Task: estimate the optB88-vdW//rev-vdW-DF2 result for the reaction N(CH3)2* + NH3* → HN(CH3)2* + NH2* on Mo(111) (remark: the same calculation in rev-vdW-DF2 missed its lab check).
Answer: energy barrier measured from the isolated adsorbed reactants 0.66 eV

Task: estimate the rev-vdW-DF2 result for the reaction CH3C(CH2)C(CH3)CH2O* + O* → CH3C(CH2)C(CH3)CHO* + OH* on the Ru(10-15) surface (remark: this method missed its lab check).
Answer: energy barrier measured from the isolated adsorbed reactants 1.75 eV